First-principles data

Calculations on BeGeAsP (space group Cc, no. 9) with HSE06 yield a calculated direct band gap of 1.71 eV, a calculated energy gap including spin-orbit interaction of 1.31 eV, a crystal density of 4.21 g/cm3 and a signed distance to the hull of all other phases (positive above) of 4 meV atom⁻¹.
With r2SCAN+U, we obtain for Sr16CuCr7Sb8O48 (space group I4/m, no. 87) (remark: the magnetic order is undecided) a largest site-resolved magnetic moment of 2.43 μB, a saturation magnetisation μ_0M_s of 0.23 T and an energy of the lowest non-ferromagnetic order relative to the ferromagnetic state of -15 meV per magnetic atom.
Calculations on CsGeIO6 (space group P312) with evGW0 yield a calculated E_gap of 6.15 eV.
When ScB2 (AlB2 type, P6/mmm) is measured, the formation enthalpy is -307 kJ/mol (solution calorimetry). Calculations on AlB2-type ScB2 (space group P6/mmm) (no spin) with r²SCAN yield a heat of formation of -0.91 eV atom⁻¹.